DFT results

Calculations on the (001) facet of Ti2Ta3Mo4 [I4/mmm] (slab: large) with BEEF-vdW, on RPBE's structures yield a BEEF-vdW-computed energy of adsorption for CO of -2.92 eV.